{"compound": "La2PtTe", "space_group": "R-3m", "method": "r2SCAN", "remark": "without LO-TO splitting", "highest zone-center phonon [cm-1]": 143}
{"compound": "NbFeNiSi₂", "space_group": "I4̄m2", "system": "on the lattice of ZrFeNiSi2", "method": "HSE06", "remark": "without LO-TO splitting", "highest zone-center phonon [cm-1]": 529}